First-principles data

Compound, Space group, Case, Functional, Remark, Result
WZrSi2, Pmc21, "(010) surface, 5.0 Å film", PBEsol, -, DOS within ~0.2 eV of EF 0.480 states/eV per atom
YScIn₂N₄ (yttrium scandium indium nitride), "Cm, #8", "Pb_In defect (site 1 of 2), 12.5% Pb-doped", SCAN, -, calculated largest Eg near the Fermi energy 0.899 eV; calculated electronic gap between occupied and empty levels 0.000 eV
ordered PtSe₀.₅S₁.₅, -, sheet, PET-OMat-S (machine-learned potential), doubtful: the cell and its end members may not have kept one structure, mixing enthalpy ΔH_mix with respect to PtS₂ and PtSe₂ in the same 2D structure 10.47 meV/atom
tetragonal BaSnF₄, -, "Bi_Sn defect, 1 of 4 replaced", vdW-DF, doubtful: it includes the strain energy of another functional's geometry, ΔE_sub 2.55 eV
ZrSiC₂, "R3m, #160", "(112̄0)-oriented surface, t_film = 9.9 Å", PET-OMAD-S (machine-learned potential), -, surface energy σ 1.24 J/m²
BiSbSe₃, "R3m, #160", -, PET-OMAD-S+D3(BJ) (machine-learned potential), without LO-TO splitting, top zone-centre optical mode 200 1/cm
Li₃Sb (lithium antimonide), "P6₃/mmc, #194", "(112̄0)-oriented surface, t_film = 6.8 Å", PET-OMat-S (machine-learned potential), -, surface energy σ 0.55 J/m²
NiCo₂Si₆ (nickel cobalt silicide), "P3̄m1, #164", "(112̄0)-oriented surface, t_film = 5.6 Å", r²SCAN, -, E_vac − EF 4.92 eV